DFT results

Compound & Symmetry & Method & Result & experiment \\
\hline
rock salt MgSe & - & GGA-PBEsol & theoretical band gap E_g 1.78 eV & MgSe (zincblende, F-43m): band gap = 4.0 eV \\
SnO2 & P3121 & r²SCAN & theoretical E_g (direct) 2.299 eV & SnO2 (P42/mnm): band gap = 3.5 eV (n-type electrode) \\